{"compound": "O4 P1 Tl1", "space_group": "Cmcm, orthorhombic", "method": "hybrid DFT (HSE06)", "computed smallest direct gap [eV]": 2.940}
{"compound": "Fr2CuAgTiS4", "space_group": "C222", "method": "r2SCAN+D3(BJ)-ATM", "mean electron mass [m_e]": 0.90}
{"compound": "Na3AgAu2C6", "space_group": "C2/m", "method": "DFT-PBEsol", "longitudinal speed of sound in a polycrystal [km/s]": 3.999, "transverse speed of sound in a polycrystal [km/s]": 2.184, "elastic Debye temperature [K]": 276.9}
{"compound": "S4 Sn1 Zr1", "space_group": "I-4, tetragonal", "method": "SOGGA11-X", "computed band gap [eV]": 4.30}
{"compound": "TaCu2Al", "space_group": "Fm-3m", "method": "DFT (LDA)", "remark": "without LO-TO splitting", "top optical phonon [cm-1]": 277}
{"compound": "Ag2 Al1 In1", "space_group": "R3m, rhombohedral", "method": "PET-MAD-S 1.6 (machine-learned potential)", "shear modulus (Hill average) [GPa]": 20.41, "Young's modulus (Hill average) [GPa]": 55.56, "elastic constant C11 [GPa]": 113.4, "elastic constant C12 [GPa]": 50.71, "elastic constant C13 [GPa]": 41.21, "elastic constant C33 [GPa]": 108.2}
{"compound": "Ag1 Al2 Na1 S4", "space_group": "I-4, tetragonal", "method": "vdW-DF3-opt2", "mean electron mass [m_e]": 0.24}
{"compound": "La2Ru4ZnGe3", "space_group": "P-4m2", "method": "DFT (r2SCAN)", "volume [Å³/atom]": 18.6}
{"compound": "Fe1 Nb5", "space_group": "P4/mmm, tetragonal", "method": "hybrid DFT (HSE06)", "density of states within about 0.4 eV of the Fermi level [states/eV per atom]": 0.830, "spin polarisation near the Fermi level [%]": 6.60, "largest spin moment on one atom [μB]": 2.803}
{"compound": "Al6 Ta1 Ti1", "space_group": "C2/m, monoclinic", "method": "DFT (r2SCAN)", "density of states within about 0.2 eV of the Fermi level [states/eV per atom]": 0.297}
{"compound": "As1 Ga1 O2 S1", "space_group": "P4mm, tetragonal", "method": "r2SCAN+D3(BJ)", "volume [Å³/atom]": 14.1}
{"compound": "AgLa2Y", "space_group": "P4mm", "system": "on the lattice of MgLa2Y", "method": "rMS-RPBEl", "density of states within about 0.2 eV of the Fermi level [states/eV per atom]": 1.428, "mean Fermi velocity [10⁵ m/s]": 2.739}
{"compound": "Au1 La1 Si1", "space_group": "P6_3mc, hexagonal", "method": "AM05", "energy of formation [eV/atom]": -0.88}
{"compound": "Al2 In3 P1 Sb4", "space_group": "R3m, rhombohedral", "system": "+3% (0001) biaxial strain, out-of-plane dimension fixed", "method": "DFT (r2SCAN)", "lowest optical phonon at the zone centre (negative if imaginary) [cm⁻¹]": 29.90}
{"compound": "Cd1 P2 Pb1", "space_group": "I-42d, tetragonal", "method": "BEEF-vdW", "remark": "without LO-TO splitting", "top optical phonon [cm-1]": 288}
{"compound": "P1 Pd1 Sc1", "space_group": "F-43m, cubic", "method": "vdW-DF-cx", "lowest optical phonon at the zone centre (negative if imaginary) [cm⁻¹]": 228.1}